First-principles data

Within HSE06, the CuPt-ordered GaAlAs₂ (112̄0) surface (slab thickness = 6.0 Å) is found to have a VBM depth below vacuum of 5.58 eV.

Within r2SCAN+SOC, a neutral Ta-on-W antisite in TaWSi4 (space group Cmmm) (36-atom cell) is found to have a near-Fermi-level density of states (DOS, window half-width ≈ 0.4 eV) of 0.225 states/eV per atom.